{"compound": "HfO2 (hafnium oxide)", "system": "oxygen recoil atom, monoclinic baddeleyite structure, axes a < b < c, β = 99°, bonded to 4 Hf, 192-atom cell at 0 K, kicked about 3° off the line of one of its bonds, towards that neighbour, 3° from pointing at a bonded neighbour, 53° from the c axis, on a line that passes 0.1 Å from the Hf atom 2.1 Å ahead", "method": "r2SCAN molecular dynamics", "remark": "the pseudopotentials are a few % off in the closest collision", "farthest excursion of the struck atom (after a recoil of 32.6 eV) [Å]": 3.77, "farthest excursion of the struck atom (after a recoil of 35.7 eV) [Å]": 4.66}
{"compound": "SiC (silicon carbide)", "space_group": "#216", "system": "carbon recoil atom, bonded to 4 Si, 184-atom cell at 0 K, kicked about 3° off [100], 52° from pointing at a bonded neighbour, on a line that passes 0.2 Å from the C atom 4.3 Å ahead", "method": "r2SCAN molecular dynamics", "farthest excursion of the struck atom (after a recoil of 11.9 eV) [Å]": 1.37, "farthest excursion of the struck atom (after a recoil of 14.3 eV) [Å]": 2.02, "farthest excursion of the struck atom (after a recoil of 17.2 eV) [Å]": 2.46, "farthest excursion of the struck atom (after a recoil of 18.8 eV) [Å]": 4.04, "farthest excursion of the struck atom (after a recoil of 20.6 eV) [Å]": 4.09}
{"compound": "SiO2", "system": "recoiling Si atom, α-quartz structure, bonded to 4 O, 180-atom cell at 0 K, kicked about 3° off the line of one of its bonds, towards that neighbour, 3° from pointing at a bonded neighbour, 109° from the c axis, on a line that passes 0.1 Å from the O atom 1.6 Å ahead", "method": "r2SCAN molecular dynamics", "farthest excursion of the struck atom (after a recoil of 29.7 eV) [Å]": 1.27}
{"compound": "GaAs (gallium arsenide)", "space_group": "#216", "system": "arsenic recoil atom, bonded to 4 Ga, 144-atom cell at 0 K, kicked about 3° off [110], 33° from pointing at a bonded neighbour, on a line that passes 0.2 Å from the As atom 4.0 Å ahead", "method": "r2SCAN molecular dynamics", "farthest excursion of the struck atom (after a recoil of 6.91 eV) [Å]": 1.61, "farthest excursion of the struck atom (after a recoil of 8.29 eV) [Å]": 1.86, "farthest excursion of the struck atom (after a recoil of 9.95 eV) [Å]": 2.12, "farthest excursion of the struck atom (after a recoil of 11.9 eV) [Å]": 2.45, "farthest excursion of the struck atom (after a recoil of 14.3 eV) [Å]": 3.01, "farthest excursion of the struck atom (after a recoil of 17.2 eV) [Å]": 4.89}
{"compound": "AlN", "space_group": "P63mc", "system": "recoiling N atom, wurtzite structure, bonded to 4 Al, 192-atom cell at 0 K, kicked along [-0.37 1 -0.63 0.32], 20° from pointing at a bonded neighbour, on a line that passes 0.7 Å from the Al atom 1.8 Å ahead", "method": "r2SCAN molecular dynamics", "farthest excursion of the struck atom (after a recoil of 39.1 eV) [Å]": 3.14, "farthest excursion of the struck atom (after a recoil of 42.8 eV) [Å]": 3.21}
{"compound": "MgO", "space_group": "Fm-3m", "system": "recoiling O atom, bonded to 6 Mg, 184-atom cell at 0 K, kicked along [-0.38 0.53 1], 33° from pointing at a bonded neighbour, on a line that passes 1.1 Å from the Mg atom 1.8 Å ahead", "method": "r2SCAN molecular dynamics", "farthest excursion of the struck atom (after a recoil of 35.7 eV) [Å]": 3.37}